Simulation summary

Q: What does PBEsol on HSE06 geometries give for a vanadium interstitial adjacent to a substitutional Au dopant in silicon (charge 0, spin 1, about C3v symmetry, nucleus: V with 9 Si at 2.46 to 2.75 Å and 1 Au at 2.58 Å, part of the defect and with the most spin) (remark: transition-metal guests' couplings missed their lab check; the orbital term is left out, and may be large)?
A: The A_iso(⁵¹V) is -61.1 MHz and the ⁵¹V anisotropic hyperfine coupling constant b (A∥ = A_iso + 2b) is -22.7 MHz.